Calculated properties

crystal, symmetry, system, theory, remark, result
B2 In1 Mg1 O6, "R-3, No. 148", -, DFT (r2SCAN), -, Curie point 103 K; spin-wave exchange stiffness D 498 meV Å²; magnetic exchange stiffness (A_ex) 2.0 pJ/m
Au1 Nb6 V1, "Cmmm, No. 65", -, DFT (r2SCAN), -, magnitude of the Au quadrupole coupling constant 111 MHz; max. NQR freq. (Au) 55.6 MHz
Au1 Cu4 Pd7, "P-3m1, No. 164", 197Au Mössbauer spectrum, DFT (r2SCAN), -, gold quadrupole splitting Δ -0.09 mm/s; principal component of the electric field gradient at the gold site -0.81 ×10²¹ V/m²; η of the EFG at Au 0.00
Au1 Bi1 Mg3, "P21/m, No. 11", -, DFT (r2SCAN), -, principal component of the electric field gradient at the gold site 25.1 ×10²¹ V/m²; η of the EFG at Au 0.07; magnitude of the Au quadrupole coupling constant 331 MHz; max. NQR freq. (Au) 166 MHz
YIrH6, R-3m, -, DFT (r2SCAN), -, principal component of the electric field gradient at the iridium site 0.60 ×10²¹ V/m²; η of the EFG at Ir 0.00; magnitude of the Ir quadrupole coupling constant 11.9 MHz; max. NQR freq. (Ir) 5.93 MHz
double perovskite La2MgHfO6, -, hole-type charge carriers, r2SCAN with spin–orbit coupling, -, largest ratio of power factor to scattering time at room temperature 11 ×10¹⁰ W/(m K² s); largest ratio of power factor to scattering time at 600 K 17 ×10¹⁰ W/(m K² s); largest ratio of power factor to scattering time at 900 K 19 ×10¹⁰ W/(m K² s)
Ir2ZnIn4, R-3m, 193Ir Mössbauer spectrum, DFT (r2SCAN), -, iridium quadrupole splitting Δ -0.81 mm/s; principal component of the electric field gradient at the iridium site -5.26 ×10²¹ V/m²; η of the EFG at Ir 0.00
Al8 Ho1 Mn4, "I4/mmm, No. 139", -, DFT (r2SCAN), "With all its spins parallel, the crystal lies 25 meV per spin above this order in r2SCAN, which is far less than in the model. So its spins don't follow the model, and none of these values can be relied on", Néel temperature excluding 4f moments 726 K; smallest spin wave velocity 54 km s⁻¹